Simulation summary

formula; symmetry; case; functional; remark; result
LaMgCuP2; P3m1; holes; r²SCAN + spin-orbit coupling; The undoped crystal's own electrons and holes change the coefficient by 10 μV/K or more up to 10¹⁸ per cm³ at 600 K and up to 10¹⁹ at 900 K, and the second set's often at heavier doping and lower temperature too. Those values hang on the gap, and on giving electrons and holes the same relaxation time. r2SCAN usually makes a gap too narrow. HSE06 gives these bands a gap of 1.03 eV; "thermoelectric power (TEP) at 600 K with doping of 1e+18 per cubic centimetre 576 uV/K; thermoelectric power (TEP) at 600 K with doping of 1e+19 per cubic centimetre 399 uV/K; thermoelectric power (TEP) at 600 K with doping of 1e+20 per cubic centimetre 213 uV/K; thermoelectric power (TEP) at 600 K with doping of 1e+21 per cubic centimetre 87 uV/K"
sodalite-type Mg4P6N12S; -; valence-band holes; r²SCAN + spin-orbit coupling; The holes are so heavy that they may hop rather than move in bands, which the calculation assumes; "thermoelectric power (TEP) at 600 K with doping of 1e+18 per cubic centimetre 855 uV/K; thermoelectric power (TEP) at 600 K with doping of 1e+19 per cubic centimetre 656 uV/K; thermoelectric power (TEP) at 600 K with doping of 1e+20 per cubic centimetre 458 uV/K; thermoelectric power (TEP) at 600 K with doping of 1e+21 per cubic centimetre 258 uV/K"
AgBS2; I-42d; conduction-band electrons; HSE06 + spin-orbit coupling; -; "thermoelectric power (TEP) at 600 K with doping of 1e+18 per cubic centimetre -455 uV/K; thermoelectric power (TEP) at 600 K with doping of 1e+19 per cubic centimetre -261 uV/K; thermoelectric power (TEP) at 600 K with doping of 1e+20 per cubic centimetre -99 uV/K"
NaPrTiO4; P4/nmm; electrons; r²SCAN + spin-orbit coupling; -; "thermoelectric power (TEP) at 600 K with doping of 1e+18 per cubic centimetre -626 uV/K; thermoelectric power (TEP) at 600 K with doping of 1e+19 per cubic centimetre -428 uV/K; thermoelectric power (TEP) at 600 K with doping of 1e+20 per cubic centimetre -230 uV/K; thermoelectric power (TEP) at 600 K with doping of 1e+21 per cubic centimetre -55 uV/K"